Compound	System	Functional	Remark	Result
splitting of surface-bound Rh(CH3C(O)CHC(CH2)O)(C2H4)2 into surface-bound Rh(C2H4)2 and CH3C(O)CHC(CH2)O on rhodium(211)	-	harmonic transition-state theory on RPBE//rev-vdW-DF2	-	log10 of the forward rate constant in s⁻¹ (200 °C) 6.0; log10 of the forward rate constant in s⁻¹ (300 °C) 7.3; log10 of the forward rate constant in s⁻¹ (400 °C) 8.3
the reaction CHNH* → CNH* + H* on Ru(0001)	-	harmonic transition-state theory on rev-vdW-DF2	this method missed its lab check on barriers	log10 of the forward rate constant in s⁻¹ (200 °C) 6.9; log10 of the forward rate constant in s⁻¹ (300 °C) 8.1; log10 of the forward rate constant in s⁻¹ (400 °C) 8.9; log10 of the backward rate constant in s⁻¹ (300 °C, per site at unit coverages) 6.8
reaction of adsorbed N(CH3)2 with adsorbed CH3OH to form adsorbed HN(CH3)2 and CH3O on Mo(321)	-	harmonic transition-state theory on rev-vdW-DF2	this method missed its lab check on barriers	log10 of the forward rate constant in s⁻¹ (200 °C, per site at unit coverages) 7.2; log10 of the forward rate constant in s⁻¹ (300 °C, per site at unit coverages) 8.1; log10 of the forward rate constant in s⁻¹ (400 °C, per site at unit coverages) 8.8; log10 of the backward rate constant in s⁻¹ (300 °C, per site at unit coverages) 3.7
AlCl3F(ads) → AlCl3(ads) + F(ads) on Al-terminated γ-TiAl(110)	-	harmonic transition-state theory on rev-vdW-DF2	this method missed its lab check on barriers	log10 of the forward rate constant in s⁻¹ (200 °C) 10.0; log10 of the forward rate constant in s⁻¹ (300 °C) 10.5; log10 of the forward rate constant in s⁻¹ (400 °C) 10.9; log10 of the backward rate constant in s⁻¹ (300 °C, per site at unit coverages) 10.1
N$_{2}$H$_{4}$* → 2 NH$_{2}$* on Ir(111)	-	harmonic transition-state theory on RPBE//rev-vdW-DF2	-	log10 of the forward rate constant in s⁻¹ (200 °C) 11.4; log10 of the forward rate constant in s⁻¹ (300 °C) 11.6; log10 of the forward rate constant in s⁻¹ (400 °C) 11.8; log10 of the backward rate constant in s⁻¹ (300 °C, per site at unit coverages) 1.9; log10 of the reaction probability per collision from the gas (300 °C) -0.2
formation of SiH3SiH2* and SiH3* from Si3H8* on the Ni/Si-terminated (111) facet of NiSi already carrying 2.6 Si adatoms per nm²	supercell area of 1.16 nm²	harmonic transition-state theory on rev-vdW-DF2	this method missed its lab check on clean surfaces' barriers; DFT didn't follow the whole path	log10 of the forward rate constant in s⁻¹ (200 °C) 5.1; log10 of the forward rate constant in s⁻¹ (300 °C) 6.0; log10 of the forward rate constant in s⁻¹ (400 °C) 6.7; log10 of the backward rate constant in s⁻¹ (300 °C, per site at unit coverages) -2.2; log10 of the reaction probability per collision from the gas (300 °C) -6.1
SiH2F2(ads) → SiHF2(ads) + H(ads) on Si-terminated Mo3Si(110)	-	harmonic transition-state theory on RPBE//rev-vdW-DF2	no saddle was found on the path	log10 of the forward rate constant in s⁻¹ (200 °C) 9.2; log10 of the forward rate constant in s⁻¹ (300 °C) 10.0; log10 of the forward rate constant in s⁻¹ (400 °C) 10.6; log10 of the reaction probability per collision from the gas (300 °C) -0.2
CHC(O)CF(O)O* → CHCO* + OCFO* on Cu(111)	-	harmonic transition-state theory on optB88-vdW//rev-vdW-DF2	the same calculation in rev-vdW-DF2 missed its lab check on barriers	log10 of the forward rate constant in s⁻¹ (200 °C) 7.9; log10 of the forward rate constant in s⁻¹ (300 °C) 8.8; log10 of the forward rate constant in s⁻¹ (400 °C) 9.4; log10 of the backward rate constant in s⁻¹ (300 °C, per site at unit coverages) -6.9
Al(N(CH3)2)* + H* → Al* + HN(CH3)2* on Al/Ni-terminated NiAl(110)	-	harmonic transition-state theory on rev-vdW-DF2	this method missed its lab check on barriers; the saddle is only one stage's, and another may be higher; DFT didn't follow the whole path	log10 of the forward rate constant in s⁻¹ (200 °C, per site at unit coverages) -1.4; log10 of the forward rate constant in s⁻¹ (300 °C, per site at unit coverages) 1.0; log10 of the forward rate constant in s⁻¹ (400 °C, per site at unit coverages) 2.7; log10 of the backward rate constant in s⁻¹ (300 °C, per site at unit coverages) 8.6